## NiZr5Sb3 in P63/mcm, structure optimized with r2SCAN
HSE06 + Boltzmann transport with a constant relaxation time results
remark: the same calculation in r2SCAN missed its lab check on Hall coefficients for a constant mean free path; the mean Hall coefficient's sign depends on the scattering that is assumed; so anisotropic that a polycrystal's value can lie far from the mean
normal Hall coefficient at 295 K (low field along a, negative for n-type conduction): 0.125 ×10⁻¹⁰ m³/C
weak-field ordinary Hall constant at 295 K for a c-axis field (positive if hole-like): -6.14 ×10⁻¹⁰ m³/C
low-field ordinary Hall constant at 295 K, averaged over field directions (positive if hole-like): -1.96 ×10⁻¹⁰ m³/C

## inward diffusion of H at the Ru/Si-terminated CsCl-type RuSi(110) surface, 1.4 H atoms per nm², from the lowest-energy adsorption site to the lowest-energy subsurface site at depth ≤ 2.15 Å
rev-vdW-DF2 results
remark: not checked against measurements
overall activation energy (no ZPE): 1.17 eV
shift in activation energy due to zero-point vibrations: -0.08 eV
attempt frequency ν0 (T = 300 °C): 7.6e+12 s⁻¹

## the reaction BN(CH3)2* → N(CH3)2* + B* on Mo(110)
r2SCAN+rVV10//rev-vdW-DF2 results
remark: the same calculation in rev-vdW-DF2 missed its lab check
energy barrier for the surface reaction from the adsorbed initial state: 1.44 eV

## SiH2OC(CH3)(CHC(CH3)(O)) adsorbed on Si-terminated MnP-type RhSi(011) (axes b < a < c)
r2SCAN+rVV10//rev-vdW-DF2 results
remark: the same calculation in rev-vdW-DF2 missed its lab check
formation energy ΔEf with respect to gaseous CH4, H2O, SiH4 and H2: 2.29 eV

## the reaction BHOC(CH3)(CHC(CH3)(O))* → acac* + BH* on Ir(211), acac: acetylacetonate
RPBE//rev-vdW-DF2 results
remark: not checked against measurements
reaction energy E_rxn, non-interacting separate adsorbates: -0.52 eV

## elementary step SiBr2Cl* + * → SiBrCl* + Br* on tetragonal MoSi2(112) with Si termination
optB88-vdW//rev-vdW-DF2 results
remark: not checked against measurements
reaction energy E_rxn, non-interacting separate adsorbates: -0.32 eV

## gaseous Fe(C4H6)(CO), name: (butadiene)(carbonyl)iron
ωB97M-V without VV10//ωB97X-D3(BJ) results
remark: not checked against measurements; spin-contaminated
mean static electronic polarizability volume α′: 14.2 Å3

## bare C54-TiSi2(001), reaction [C4H10O3P]H* + Hf(NMe2)4 → [C4H10O3P]Hf(NMe2)3* + HNMe2 (Hf(NMe2)4 = tetrakis(dimethylamido)hafnium) at a full inhibitor layer of butylphosphonic acid (bound by BuPO3H2 → PC4H10O3* + H*; 3.8 per nm²), 1.57 nm² cell
r2SCAN+rVV10 results
remark: not checked against measurements; other bonds change too; the slab has a lower form; the top may be a constrained point on the way into the layer
energy of the transition state with respect to the separated reactants: -0.41 eV

## freestanding ZrO2 membrane with (100) faces and 6 cation layers, derived from the antipolar orthorhombic Pbca polymorph, indexing cell 10.1 Å × 5.3 Å × 5.1 Å, H2O uptake of 2 per 27 Å² per side
PBEsol on r2SCAN+rVV10 geometries results
remark: not checked against measurements; sensitive to the arrangement of H
magnitude of the vacuum potential step across the slab: 0.00 eV

## CH3NC(CH3)NCH2 adsorption on Ni-terminated δ-Ni2Si(100), axes ordered b < a < c
rev-vdW-DF2 results
shortest C–Ni bond length between adsorbate and surface: 1.99 Å
shortest N–Si bond length between adsorbate and surface: 1.79 Å
shortest N–Ni bond length between adsorbate and surface: 1.91 Å
maximum C–N bond distance in the adsorbate: 1.46 Å
C-C bond length of the adsorbed species: 1.50 Å

## zinc blende Si0.5Ge0.5, vacancy–H complex (V_Si–H_i), an ordered alloy, charge -2, spin 1/2, about Cs symmetry, nucleus: Si with 4 Ge at 2.40 Å, 6.19 Å from the atom with the most spin, mean of 2 alike
r2SCAN on HSE06 geometries results
N↑ − N↓ in the atom's Voronoi cell: 0.009 electrons

## hydrogen interstitial (H_i) in amorphous In-Ga oxide with In:Ga = 1:5, realization no. 3 of the 180-atom cell, electron chemical potential at the CBM, atomic reference ½H2
r2SCAN meta-GGA results
remark: a learned potential made the glass; not checked against measurements
formation energy at the most stable site in charge state +1: -1.22 eV
defect formation energy at the lowest-energy site (q = -1, only the hydride counted for q = -1): 0.87 eV

## the aqueous cleavage of the Al-O bond of Al(OH)2(H2O)-OSi(OH)3 (a cluster model of a silicate of Al) by H2O2 (keeping its O-O bond), 3 further explicit waters, etchant at 1 mol/L, a path on which the metal first binds the new group
ωB97M-V/SMD//B3LYP-D4 results
remark: this method missed its lab check; includes the metal's uptake of water; the metal may hold too few waters; forms with a further bridge, which can be much lower, were left out
free energy of the pre-reaction complex with respect to the isolated reactants at 25 °C: -7.7 kJ/mol
free energy of the Al–O bond-forming transition state TS1 relative to the isolated reactants at 25 °C: 3.5 kJ/mol
G(first intermediate) − G(separated reactants) at 25 °C (intermediate with the bond intact and a new non-water group on the metal): 2.0 kJ/mol
ΔG of TS2 vs. separated reactants (H transfer, 25 °C): 18.0 kJ/mol
ΔG(separated reactants → Int2) at 25 °C, with the bond still intact and a new ligand other than water on the metal: 5.7 kJ/mol
Gibbs energy ΔG of transition state 3 (hydrogen transfer step) with respect to infinitely separated reactants at 25 °C: 39.7 kJ/mol

## amorphous InGaZnO4 with a low mass density of 5.24 g cm⁻³, In atom (bonded to 5 O; 2.63 Å from the defect) at an O vacancy (charge +2; the missing O was bonded to 1 In and 2 Ga; nearest metals Ga at 1.9 Å, Ga at 2.0 Å, In at 2.6 Å, In at 3.0 Å and Zn at 3.5 Å)
r2SCAN meta-GGA results
remark: such values missed their lab check, which had only other elements; a learned potential made the glass
¹¹⁵In quadrupolar coupling constant C_Q: 156 MHz
EFG asymmetry parameter η: 0.37

## fcc Ir(111) / melt-quenched Ti2ON (≈ 10 Å) / fcc Ir(111) trilayer, mean of 3 small samples, listed from the bottom up, close-packed rows parallel, the two leads aligned
r2SCAN meta-GGA results
remark: this method missed its lab check; a learned potential made the glass
W_sep (rigid) at the weakest rigid cut: 3.85 J/m2
relaxed work of separation at the weakest rigid cut: 3.07 J/m2

## loss of a C atom from CHC* to the Al/Ir-terminated IrAl(110) surface, leaving CH* + C*
rev-vdW-DF2 results
length of the breaking C-C bond at the TS: 2.19 Å
imaginary frequency of the transition state (magnitude, rigid slab): 174 cm-1
net QTAIM charge on the adsorbate in the transition state: -2.00 e
ΔE_ZPE‡ for the forward reaction: -0.07 eV